Calculated properties

With r²SCAN + T-matrix and Boltzmann transport, we obtain for the Fe_i defect in wurtzite ZnO (P6_3mc) (1 × 10^20 defects per cm^3, each with charge +2 and 4 unpaired electrons, no phonon scattering by free carriers) (remark: this method missed its lab check on dopants that give free carriers; the defect's scattering is probably a little low; leaves out scattering by the defect's spin or reorientation; the longest shear waves are probably too slow) an average rate of phonon scattering by defects at 0.5 THz from bond-stiffness changes alone of 0.049 ns⁻¹ and an average rate of phonon scattering by defects at 1 THz from bond-stiffness changes alone of 0.94 ns⁻¹.
With r²SCAN + T-matrix and Boltzmann transport, we obtain for the Si_In defect in rhombohedral ZnInGaO4 (R3m) (ordered host, 1×10²⁰ defects per cm³ in charge state +1, excluding free-carrier scattering) (remark: this method missed its lab check on dopants that give free carriers; the defect's scattering is probably a little low; the real, disordered material conducts heat much less well) an average rate of phonon scattering by defects at 0.5 THz from bond-stiffness changes alone of 0.0059 ns⁻¹.